Computed values

Task: estimate the DFT-r2SCAN result for Zr$_3$Mo$_2$Ga$_3$B (P6$_3$/mcm, no. 193) (species: O2).
Answer: energy given off on taking up O2 10.47 eV per molecule and mass that the first step takes up as O2 1.1 %

Task: estimate the DFT-r2SCAN result for CsRb$_3$Zn$_2$O$_4$ (Cm, no. 8) (species: O2).
Answer: energy given off on taking up O2 1.70 eV per molecule and mass that the first step takes up as O2 1.4 %

Q: What does r2SCAN+D4 give for hafnium disulphide (P6$_3$mc, no. 186) (species: O2)?
A: The energy given off on taking up O2 is 6.48 eV per molecule and the mass that the first step takes up as O2 is 3.3 %.

Task: estimate the DFT-r2SCAN result for TlTmS$_2$ (R-3m, no. 166) (species: O2).
Answer: energy given off on taking up O2 5.49 eV per molecule and mass that the first step takes up as O2 2.9 %

Task: estimate the DFT-r2SCAN result for CaNd$_2$Pd$_2$ (C2/m, no. 12) (species: O2).
Answer: energy given off on taking up O2 12.85 eV per molecule and mass that the first step takes up as O2 3.0 %

Q: What does DFT-r2SCAN give for YNi$_4$In (F-43m, no. 216) (species: O2)?
A: The energy given off on taking up O2 is 10.66 eV per molecule and the mass that the first step takes up as O2 is 2.2 %.